First-principles data

At the DFT-r2SCAN level, a Zn atom (bonded to 4 O; 3.01 Å from the defect) at an O vacancy (charge +2; the missing O was bonded to 1 In and 3 Zn; nearest metals Zn at 2.3 Å, In at 2.4 Å, Zn at 2.8 Å, Zn at 2.9 Å and Zn at 3.0 Å) in amorphous indium-zinc oxide (1:2 In:Zn) (remark: such values missed their lab check; a learned potential made the glass) shows a quadrupole coupling C_Q of ⁶⁷Zn of -18.1 MHz and a field-gradient asymmetry η of 0.65.
At the DFT-r2SCAN level, a Zn atom (bonded to 4 O; 3.78 Å from the defect) at interstitial H (charge +1; as a hydroxyl; nearest metals Ga at 2.3 Å, Ga at 2.4 Å, Ga at 2.6 Å, Ga at 3.3 Å and Ga at 3.3 Å) in amorphous gallium-zinc oxide (2:1 Ga:Zn) (remark: such values missed their lab check; a learned potential made the glass) shows a quadrupole coupling C_Q of ⁶⁷Zn of 44.1 MHz and a field-gradient asymmetry η of 0.47.